Simulation summary

Compound & Space group & Theory & Result \\
\hline
Lu$_{2}$N$_{8}$Sc$_{4}$W & P$\bar{4}$m2 & DFT (r2SCAN) & volume per atom 12.6 A^3/atom \\
Al$_{2}$CaO$_{6}$Si & P2$_{1}$/c & PBEsol, at the ground state's structure & estimated E$_{C}$ − E_5d(Ce³⁺) 0.62 eV \\
Ga$_{10}$PdTi$_{4}$Zn & Pmmm & DFT (r2SCAN) & mass density 7.19 g cm⁻³; signed distance to the hull of all other phases (positive above) 38 meV atom⁻¹; cohesive energy 3.72 eV/atom; D(E$_{F}$) 0.35 per eV per atom \\
(001)-oriented CuNaSnTe$_{2}$ surface & Pnma & DFT (r2SCAN) & specific surface energy 0.17 J m⁻² \\